With r2SCAN+rVV10, we obtain for 4H-SiC(0001), with one H on each top Si atom, after adsorbing 3.1 HCl per nm² (in-plane supercell area: 0.98 nm2) (remark: a rebuilt layer, which a real surface needn't reach; from a provisional projection; on the hexagonally stacked one of this polytype's two terraces) a mean ICOHP in the starting surface of the silicon–carbon back bonds that remain intact, surface Si subsequently bonded to 1 added Cl of -7.02 eV and a bond-averaged ICOHP for intact back bonds from surface Si with 1 added Cl to neighboring C, after modification of -7.27 eV.